Calculated properties

## SnTiS₂Se₂ (Cm, No. 8), freestanding sheet, 3-layer slab
DFT-PBE results
electronic density of states at the Fermi level N(EF): 0.201 states/eV per atom

## TiZr₂HfO₈ (C222, No. 21)
MACE-MPA-0 (machine-learned potential) results
atomic volume: 14 A^3/atom

## W₂S₃Se (P2/m, No. 10), freestanding sheet, 1L
PBE0@PBE results
calculated VBM–CBM gap: 3.1 eV

## HgPdCs₂I₆ (I4/mmm, No. 139)
DFT-r2SCAN results
calculated maximum gap around the Fermi energy: 1.146 eV
calculated energy of the lowest unoccupied state relative to the highest occupied state: 1.146 eV